Computed values

Q: What does LDA give for the neutral Pt vacancy in LiPtIn$_{2}$ (Fm-3m, no. 225) (supercell of 32 atoms)?
A: The electronic density of states near the Fermi level (within about 0.4 eV) is 0.260 states/eV per atom.

Task: estimate the HSE result for an As-on-S substitution (next to 4 Cd) in ordered Cd$_{0.8}$Zn$_{0.2}$S (I-4, no. 82) (1/15 substitution).
Answer: calculated largest E$_{g}$ near the Fermi energy 1.036 eV, calculated energy gap between occupied and unoccupied states 0.574 eV, net spin magnetic moment per cell 1 μ_B and maximum site-projected spin moment 0.304 μ_B

Q: What does N12 give for the neutral Si vacancy (site 3 of 3) in ordered Si$_{0.5}$Sn$_{0.5}$ (P2/m, no. 10) (supercell of 24 atoms)?
A: The electronic density of states near the Fermi level (within about 0.4 eV) is 0.250 states/eV per atom.

Q: What does WC give for a (101) thin film of Ag$_{2}$In (slab thickness ca. 8 Å, Miller indices {610} in the underlying cubic lattice, Bi substitution at the outermost In positions)?
A: The calculated energy band gap is 0.00 eV.